Computed values

- gas-phase reaction Ag(hfac)(SMe2) → Ag(hfac) + Me2S, hfac: hexafluoroacetylacetonato: PBE0-D3(BJ) initial-state Ag-S bond length for the ligand that is lost 2.383 Å, total Mayer-Wiberg bond order to the leaving ligand 0.40, inverse compliance constant of the breaking bond 95 N/m, Q_Bader(L), L = leaving ligand, reactant geometry 0.23 e, electronic dissociation energy to unrelaxed fragments 138 kJ/mol